Calculated properties

| Crystal | Symmetry | Method | Mean bond length between the In site and its 6 nearest neighbours [Å] |
|---|---|---|---|
| InBiS₂ | P2/c, monoclinic | DFT (PBEsol) | 2.597 |
| InHgBi₂As₂ | Pm, monoclinic | DFT (PBEsol) | 3.041 |